Computed values

Q: What does r²SCAN give for sulvanite Cu3NbS4 (No. 215)?
A: The modulus of rigidity (G) is 28 GPa and the Young's modulus is 68 GPa.

Task: estimate the PBE result for tetragonal V7Ir9 (No. 139).
Answer: modulus of rigidity (G) 136.4 GPa and Young's modulus 353 GPa

Q: What does r²SCAN give for tetragonal Hf2Pd2In (No. 127)?
A: The modulus of rigidity (G) is 58 GPa and the Young's modulus is 153 GPa.

Task: estimate the r²SCAN result for orthorhombic Ta4PbAs3 (No. 25).
Answer: modulus of rigidity (G) 61 GPa and Young's modulus 162 GPa

Q: What does r2SCAN+U give for cubic Ba2MoReO6 (No. 225)?
A: The modulus of rigidity (G) is 80 GPa and the Young's modulus is 207 GPa.

Task: estimate the r²SCAN result for LiBeSb (F-43m).
Answer: modulus of rigidity (G) 36.1 GPa and Young's modulus 88.3 GPa

Q: What does r2SCAN+U give for CrO2 (C2/m)?
A: The modulus of rigidity (G) is 79 GPa and the Young's modulus is 207 GPa.

Task: estimate the r²SCAN result for Hf2MoHg (Fm-3m) (no spin).
Answer: modulus of rigidity (G) 50 GPa and Young's modulus 136 GPa

Q: What does r²SCAN give for monoclinic ordered NiTe0.5Se1.5 (No. 4)?
A: The modulus of rigidity (G) is 50 GPa and the Young's modulus is 119 GPa.

Q: What does r²SCAN give for rhombohedral BaZr(BO3)2 (No. 167)?
A: The modulus of rigidity (G) is 36 GPa and the Young's modulus is 96 GPa.

Q: What does r²SCAN give for Ni6SnSb (Pmm2)?
A: The modulus of rigidity (G) is 63.9 GPa and the Young's modulus is 172 GPa.

Task: estimate the r²SCAN result for hexagonal YbIrAs (No. 189).
Answer: modulus of rigidity (G) 75 GPa and Young's modulus 190 GPa

Q: What does r²SCAN give for ScAsO4 (I41/a) (no spin)?
A: The modulus of rigidity (G) is 82 GPa and the Young's modulus is 213 GPa.

Task: estimate the r²SCAN result for orthorhombic BaGdMnAsTe2 (No. 63).
Answer: modulus of rigidity (G) 26 GPa and Young's modulus 65 GPa

Q: What does r²SCAN give for hexagonal Mo2Be3Si (No. 194)?
A: The modulus of rigidity (G) is 158 GPa and the Young's modulus is 383 GPa.

Task: estimate the PBE result for orthorhombic VWB (No. 63).
Answer: modulus of rigidity (G) 176 GPa and Young's modulus 438 GPa